First-principles data

Within r²SCAN+rVV10, GeSiSe4 (P-42m) (orbitals: Ge Se Si) is found to have a proportion of silicon p states at the top of the valence band of a free-standing single layer of 0.00 %, a relative Ge-s weight at the conduction band edge of the isolated layer of 33 %, a Ge p-orbital character of the CBM in the freestanding monolayer of 0.00 %, a relative Se-s weight at the conduction band edge of the isolated layer of 4 %, a Se p-orbital character of the CBM in the freestanding monolayer of 54 % and a relative Si-s weight at the conduction band edge of the isolated layer of 1 %.